{"formula": "InAsP6", "sg": "R3m", "xc": "r²SCAN+rVV10", "crystallographic density Dx [g/cm^3]": 4.06, "energy relative to competing phases [meV/atom]": 67, "E_coh [eV atom⁻¹]": 3.41, "density of states at the Fermi energy [per eV per atom]": 0.09}